Simulation summary

r2SCAN meta-GGA run on rhombohedral V-Mo compound V4Mo (space group No. 166), pressure: 12 GPa finished: volume = 13 Å³ per atom